| Compound | Case | Theory | Remark | ²H NMR quadrupolar coupling parameter C_Q [MHz] | Asymmetry η_Q of the quadrupole coupling tensor |
|---|---|---|---|---|---|
| amorphous InGaZnO4 (cooled at 3 K/ps) | H atom (of a hydroxyl; nearest O at 0.987 and 1.77 Å; its O has Ga at 2.00 Å (which has 5 O), In at 2.17 Å (6 O)) at interstitial H (charge -1; as a hydroxyl; nearest metals Ga at 2.4 Å, In at 2.5 Å, In at 2.8 Å, In at 3.2 Å and Zn at 3.3 Å) | DFT (r2SCAN) | such values missed their lab check, which had only other elements; a learned potential made the glass; it may ionize in a larger cell; metals trap two of the electrons, and in HSE06 such forms are almost never as stable as charge +1; includes a lasting rearrangement of the glass | 0.225 | 0.11 |